Simulation summary

chalcopyrite magnesium silicon arsenide, silver atom occupying a silicon lattice site, substituted fraction x = 1/16
functional: LDA
remark: doubtful
net μ_spin per cell: 0.008 Bohr magnetons
maximum local spin moment: 0.000 Bohr magnetons

intermetallic Ni₃In (space group Pm-3m), tin atom occupying a nickel lattice site, substituted fraction x = 1/24
functional: r2SCAN
remark: doubtful
net μ_spin per cell: 3.57 Bohr magnetons